Simulation summary

Task: estimate the r2SCAN+rVV10 result for a neutral N atom on Ge's site in H/Ge(001)-(2×1) (1.28 nm² cell) (remark: includes a rearrangement of the surface).
Answer: mean N–host bond length d_avg at a site in the second atomic layer 1.93 angstrom, mean host–N bond length for substitutional N in the third atomic layer between the dimer rows 1.97 angstrom and d̄(N–host), fourth layer, inter-row site 1.97 angstrom

Task: estimate the r2SCAN+rVV10 result for a neutral N atom on Si's site in clean silicon (001) 2×1 surface under an equibiaxial in-plane strain of +1.5% (2.44 nm² cell).
Answer: mean nitrogen–host bond length in the ninth atomic layer 1.85 angstrom